Calculated properties

HSE06+D3(BJ) run on monoclinic PtTaS2Se2 [C2/m], on the lattice of HfTaS2Se2 finished: calculated energy gap = 0.00 eV
PBEsol run on orthorhombic Ba3PbO4 [Cmmm] finished: calculated energy gap = 2.13 eV
GFN1-xTB (tight binding) run on rhombohedral InGa6As7 [R3m] finished: cell volume per atom = 24.2 Å³ per atom
HSE06+BSE run on rhombohedral CsClF6 [R-3] finished: electron–hole binding energy of the lowest direct excitonic state = 2.979 eV, lowest dipole-allowed exciton energy = 2.582 eV, energy at which optical absorption first reaches 10 per micrometre = 2.528 eV
TM run on Sc5GeSeS4 [C2/m] finished: mean density of states in a window of roughly ±0.4 eV centred on EF = 0.221 states/eV per atom
PET-OMat-S (machine-learned potential) run on 1T-GeS2 [P-3m1] (remark: doubtful: it includes the strain energy of another functional's geometry) finished: energy difference ΔE with respect to the P3121 phase = 41.30 meV/atom
SCAN+rVV10 run on Mn2AgAl3 [P4/mmm], -1.5% uniaxial strain along [001] finished: calculated energy gap = 0.00 eV
PBEsol run on rhombohedral Pt2NiSi3 [R3m], -2% biaxial strain in the (11-20) plane finished: mean density of states in a window of roughly ±0.2 eV centred on EF = 0.423 states/eV per atom, strain-induced change in total energy = 5.971 meV/atom, mean in-plane stress (negative in compression) = -3.202 GPa